## cubic C(100) grown on monoclinic Nb2O5(111)
r²SCAN+rVV10 with HSE06 band edges results
valence offset (film less substrate): 2.42 eV
conduction offset (film less substrate): 3.62 eV